Calculated properties

| Formula | Symmetry | Theory | ΔEf [eV per atom] | measured |
|---|---|---|---|---|
| rhombohedral K4HCl2 | R-3m | GGA-PBE | -1.16 | - |
| orthorhombic NaGeNSe | Pca2_1 | r2SCAN+rVV10 | -0.65 | - |
| monoclinic Na3Sc(BO3)2 | P2_1/c | r²SCAN | -2.68 | - |
| trigonal TaB2Se4 | P3m1 | GGA-PBE | -0.42 | - |
| cubic ordered Sr0.5Ca0.5 | Pm-3m | r²SCAN | 0.03 | - |
| monoclinic RbCuCdI6 | P2 | r2SCAN+rVV10 | -0.60 | - |
| orthorhombic KSnCl3 | Pnma | r2SCAN+rVV10 | -1.67 | - |
| ZrZnInAl | Pmmm | r²SCAN | -0.41 | - |
| monoclinic Na5TaO5 | C2/c | r²SCAN | -2.20 | - |
| rhombohedral YThS2 | R-3m | GGA-PBEsol | -2.04 | - |
| cubic NaMgTlPb | F-43m | r²SCAN | -0.18 | - |
| monoclinic ordered Hg0.5Zn0.5Te0.25Se0.75 | C2 | r2SCAN+rVV10 | -0.47 | - |
| Ca3LaBi3 | R3c | r2SCAN+rVV10 | -1.15 | - |
| monoclinic Bi2TiMoO8 | C2 | HSE | -1.91 | - |
| monoclinic NaAlSiO4 | P2_1/c | r2SCAN+rVV10 | -2.95 | NaAlSiO4 (nepheline, P63): formation enthalpy = -2092.1 kJ/mol (298.15 K) |
| orthorhombic LiBi(CO3)2 | Pmn2_1 | r²SCAN | -1.54 | - |
| hexagonal Sr3IrN3 | P6_3/m | r²SCAN | -0.66 | - |
| rhombohedral Ti9In3H2 | R3m | r²SCAN | -0.27 | - |
| rhombohedral CdTi(BO3)2 | R-3 | r²SCAN | -2.59 | - |
| Pb(HCO2)2 | P21/c | r²SCAN | -1.03 | - |
| PtCuSb | F-43m | r²SCAN | -0.25 | - |
| AlAsO4 | Cmcm | HSE | -2.02 | AlAsO4 (P3121): formation enthalpy = -1431.1 kJ/mol (298.15 K) |
| tetragonal SrSiP2 | I-42d | r²SCAN | -0.83 | - |
| L12 Mn3Pt | - | GGA-PBE | -0.20 | - |